Computed values

crystal	symmetry	case	method	remark	energy relative to the rutile phase [meV per atom]
gamma-MgH2	Pbcn	Pbcn starting configuration	SCAN	doubtful: it includes the strain energy of another functional's geometry	2.05
MgF2	Pa-3	-	optB88-vdW	-	41.75